[PBEsol on HSE06 geometries] baddeleyite (zirconia), technetium dopant on a zirconium site, charge 0, spin 3/2, about C1 symmetry, nucleus: O with 1 Tc at 1.97 Å and 2 Zr at 2.09 to 2.11 Å, 1.97 Å from the atom with the most spin: isotropic ¹⁷O hyperfine constant A_iso = -0.73 MHz, anisotropic ¹⁷O hyperfine coupling constant b (A∥ = a + 2b) = 2.76 MHz, quadrupolar coupling constant χ of oxygen-17 = -2.75 MHz, spin density integrated over the atom's Voronoi cell = 0.091 electrons
[DD-PBE0 on HSE06 geometries] monoclinic HfO2 (P21/c), Ti on Hf's site next to Zr on Hf's site, charge -2, spin 1, about C1 symmetry, nucleus: O with 1 Zr at 1.96 Å, 1 Hf at 2.05 Å and 1 Ti at 2.14 Å, 2.14 Å from the atom with the most spin: isotropic ¹⁷O hyperfine constant A_iso = 3.41 MHz, anisotropic ¹⁷O hyperfine coupling constant b (A∥ = a + 2b) = 0.26 MHz, quadrupolar coupling constant χ of oxygen-17 = -0.49 MHz, spin density integrated over the atom's Voronoi cell = 0.041 electrons
[HSE06] α-alumina (R-3c, #167), complex formed by a silicon dopant on an aluminum site and a lanthanum dopant on an aluminum site, charge 0, spin 1/2, about C1 symmetry, nucleus: O with 2 Al at 1.71 to 1.80 Å and 1 La at 2.09 Å, 2.35 Å from the atom with the most spin (remark: this charge is never the stable one): isotropic ¹⁷O hyperfine constant A_iso = -102 MHz, anisotropic ¹⁷O hyperfine coupling constant b (A∥ = a + 2b) = -14.2 MHz, quadrupolar coupling constant χ of oxygen-17 = 2.99 MHz, electric field gradient asymmetry parameter = 0.58, spin density integrated over the atom's Voronoi cell = 0.109 electrons, Ns↑ − Ns↓ in the atom's PAW sphere = 0.011 electrons
[DD-PBE0 on HSE06 geometries] MgO (Fm-3m), N on O's site next to N on O's site, charge +2, spin 1, about D2h symmetry, nucleus: O with 6 Mg at 2.09 to 2.17 Å, 2.72 Å from the atom with the most spin, mean of 4 alike: isotropic ¹⁷O hyperfine constant A_iso = 1.88 MHz, anisotropic ¹⁷O hyperfine coupling constant b (A∥ = a + 2b) = -1.35 MHz, quadrupolar coupling constant χ of oxygen-17 = 1.20 MHz, spin density integrated over the atom's Voronoi cell = 0.013 electrons
[HSE06] HZO (Pc, #7), complex formed by hydrogen at an interstitial site and a titanium dopant on a hafnium site, polar orthorhombic phase, Hf and Zr in alternate (001) planes, charge -3, spin 1, about C1 symmetry, nucleus: O with 2 Zr at 2.05 to 2.33 Å, 1 H at 2.15 Å, 1 Hf at 2.17 Å and 1 Ti at 2.26 Å, 2.26 Å from the atom with the most spin: isotropic ¹⁷O hyperfine constant A_iso = 1.88 MHz, anisotropic ¹⁷O hyperfine coupling constant b (A∥ = a + 2b) = -0.45 MHz, quadrupolar coupling constant χ of oxygen-17 = 0.65 MHz, electric field gradient asymmetry parameter = 0.41, spin density integrated over the atom's Voronoi cell = 0.027 electrons, Ns↑ − Ns↓ in the atom's PAW sphere = -0.001 electrons